[B3LYP-D4/C-PCM] initial intermediate in aqueous-phase Ga–N bond breaking by HF2⁻ in the GaF2(H2O)–NHGa(OH)2(H2O) cluster model of GaN, 3 further explicit waters, etchant at 1 mol/L, a path on which the metal first binds the new group; at this point: with the bond whole and a new group other than water on the metal: Ga-N distance (bond to the leaving group) = 2.058 Å
[B3LYP-D4/C-PCM] TS2 (Ga(OH)F(H2O)-NHGa(OH)2(H2O) + HF, Ga–N cleavage, GaN cluster model, aq.), 3 further explicit waters, etchant at 1 mol/L, a path on which the metal first binds the new group; at this point: Ga-N breaks: Ga-N distance (bond to the leaving group) = 3.060 Å, magnitude of the imaginary frequency = 106 cm-1